First-principles data

PBEsol on HSE06 geometries gives a W_Hf-H_i pair in HfZrO4 (space group Pc) (polar orthorhombic phase, Hf and Zr in alternate (001) planes, charge -2, spin 1/2, about C1 symmetry, nucleus: W with 1 H at 1.71 Å, 6 O at 2.06 to 2.29 Å and 1 Zr at 2.91 Å, part of the defect and with the most spin) (remark: transition-metal guests' couplings missed their lab check; the orbital term is left out, and may be large; the isotropic part lacks core polarization) an axial ¹⁸³W hyperfine coupling b (A∥ = a + 2b) of 24.2 MHz.